DFT results

Calculations on hafnium zirconium chloride (HfZrCl₈) (C2, No. 5) with r2SCAN+rVV10 yield a volume of 26 Å³/atom.

With r²SCAN, we obtain for the (011) face of cesium potassium titanium oxide (Cs₅KTi₂O₇) (P1̄, No. 2) a surface energy of 0.3 J/m2.

With r2SCAN+rVV10, we obtain for Sc₂SeS₂ (R3̄m, No. 166) (temperature: 300) a lattice thermal conductivity in its best direction at 300 K by the Boltzmann equation in r2SCAN of 11.88 W/(m K), a mean lattice thermal conductivity with one isotope of each element at 300 K by the Boltzmann equation in r2SCAN of 8.64 W/(m K), a share of the heat-carrying phonons' scattering that is by four-phonon collisions at 300 K by the Boltzmann equation in r2SCAN of 9.4 %, a free path beyond which half of the heat is carried at 300 K by the Boltzmann equation in r2SCAN of 31.3 nm, a lattice thermal conductivity along a at 300 K by the Boltzmann equation in r2SCAN of 11.88 W/(m K) and a lattice thermal conductivity along b at 300 K by the Boltzmann equation in r2SCAN of 11.88 W/(m K).

With r2SCAN+U, we obtain for Ba2U2O7 (Imma) a volume of 17 Å³/atom.